DFT results

We ran HISS on a Si dangling bond (backed by two C and one N) with P in place of the Si near the interface of nitrided SiO2 on 4H-SiC(11-20) (0.7 Å into the 4H-SiC from interface 2) (remark: one site in one model; shallow levels aren't counted) and found that its thermodynamically stable charge state with E_F at the 4H-SiC valence band maximum is 1 e and its defect charge state with the Fermi level at the conduction band edge of 4H-SiC is 0.00 e.